DFT results

NaLi3N (P-3m1) by r2SCAN+rVV10 → net magnetic moment 0.00 μB per atom